DFT results

Crystal & Space group & Functional & Remark & Result \\
\hline
Fm-3m NdSe(100) on R-3m SrNiF6(11-20) & - & r²SCAN+rVV10 & - & minimum interfacial distance 2.22 Å; interface dipole potential step ΔV -5.01 eV \\
film of CaF2(110) (Fm-3m) on GdGaO3(100) (Pnma), coincidence cell 2 & - & r²SCAN+rVV10 with HSE06 band edges & 4f levels left out & band offset VBM(CaF2) − VBM(GdGaO3) -1.63 eV; band offset CBM(CaF2) − CBM(GdGaO3) 2.04 eV \\
Co2Sc6Si & P-62m, no. 189 & r²SCAN & - & atomic volume 19.6 Å^3/atom \\
Si2Se & Cmcm, no. 63 & HSE06 & - & theoretical energy band gap 0.50 eV \\
Rh(001)/ZnO(10−10) & - & r²SCAN+rVV10 & - & interfacial distance 1.98 Å \\
P-4m2 Ga2AsP(100) [zincblende (110)] on C2/m ZnV2O6(001) & - & r²SCAN+rVV10 & - & work of separation 0.692 J/m2; minimum interfacial distance 1.93 Å; interface dipole potential step ΔV -0.0110 eV \\
P212121 BaSiO3(001) on F-43m AlP(100) & - & r²SCAN+rVV10 & - & work of separation 1.34 J/m2; minimum interfacial distance 1.77 Å; interface dipole potential step ΔV -2.92 eV \\
1L-MoSi2N4/1L-HgI2 & - & HSE06 with r²SCAN's spin-orbit shift & - & theoretical bandgap of HgI2 2.56 eV; theoretical bandgap of MoSi2N4 2.40 eV \\
Ag(001) on WO3(001) (monoclinic tungsten trioxide structure) & - & r²SCAN+rVV10 with HSE06 band edges & - & electron barrier height 0.289 eV \\
PdS2(001) (Pbca) covered by MoP(0001) (P-6m2) & - & r²SCAN+rVV10 with HSE06 band edges & this method failed a lab check: a barrier's change between two metals on one substrate & electron barrier height 0.454 eV; hole barrier height 0.452 eV \\
chalcopyrite MgGeAs2 & - & HSE06 with spin-orbit coupling where it matters, averaged at 300 K, over all directions & - & average effective mass of holes with the HSE06 hybrid functional 0.33 m_0 \\
Im-3m Mo(100) on R-3c Al2O3(01-12) & - & r²SCAN+rVV10 & this method failed a lab check: work of separation & work of separation 1.98 J/m2 \\